DFT results

The reaction SiH4(g) → SiH3* + H* (dissociative adsorption; SiH3 goes to the As atom and H to the Ga atom) at two top atoms that surface each other across a trough (bare Ga and bare As) on clean GaAs (110) (1.35 nm² surface cell) was studied in r2SCAN+rVV10, where its d(Si-As) of the new bond, product equals 2.36 angstrom and its d(H-Ga) of the new bond, product equals 1.56 angstrom.